DFT results

## ordered CdSn0.5Si0.5N2 (space group I-4)
GGA-PBEsol results
volume: 13 Å³ per atom